Q: What does WC give for Sc4ZrN4 (I4/m) (remark: doubtful: it includes the strain energy of another functional's geometry)?
A: The formation energy is -1.87 eV/atom.

Q: What does r2SCAN meta-GGA give for Cs₂Li₃I₅ (C2/m) (at 8 gigapascals)?
A: The volume is 29.1 Å³/atom.